YRu₂As₂ [I4/mmm] / r2SCAN meta-GGA / electric field gradient Vzz at Y: -3.78 ×10²¹ V/m² / asymmetry parameter of the electric field gradient at Y: 0.00 / electric field gradient Vzz at Ru: -0.84 ×10²¹ V/m² / asymmetry parameter of the electric field gradient at Ru: 0.00 / Ru quadrupolar coupling magnitude: 9.33 MHz / highest zero-field quadrupole resonance frequency of the Ru nuclei: 2.80 MHz
Na2Te [Fm-3m] / HSE06 hybrid DFT / theoretical energy gap: 2.93 eV
Sc2ZrAg6 [C2/m] / r2SCAN meta-GGA / maximum ρλ over the transport axes: 41.8 ×10⁻¹⁶ Ω m²
Ti₄CoIr [P4/mmm] / r2SCAN meta-GGA / total magnetic moment per atom: 0.00 Bohr magnetons per atom